Simulation summary

According to LAK on r2SCAN geometries, an O atom (bonded to 3 In and 1 Zn; 3.17 Å from the defect) at an O vacancy (charge 0; the missing O was bonded to 1 In and 2 Ga; nearest metals Ga at 1.9 Å, In at 2.2 Å, Ga at 3.0 Å, In at 3.0 Å and Zn at 3.5 Å) in amorphous InGaZnO$_4$ (remark: such values missed their lab check; a learned potential made the glass; includes a lasting rearrangement of the glass) has a ¹⁷O C_Q of -2.09 MHz.